Task: estimate the PET-OMat-S (machine-learned potential) result for the (001) surface of Co2Pd [Immm] (15.8 Å film).
Answer: surface energy 2.51 J/m2

Task: estimate the PBE+D3(BJ) result for a sheet of SnGeS2Se2 [Cm] (2 layers).
Answer: valence band maximum below the vacuum level 5.80 eV

Task: estimate the PET-OMAD-S (machine-learned potential) result for the (010) surface of NaLaAg2Zn2 [Cm] (4.7 Å thick film).
Answer: surface energy 0.82 J/m2

Q: What does PBEsol give for an atomically thin sheet of ZrSnSe4?
A: The a is 3.735 angstrom, the lattice parameter b is 6.649 angstrom and the vertical distance between the top and bottom atoms is 3.191 angstrom.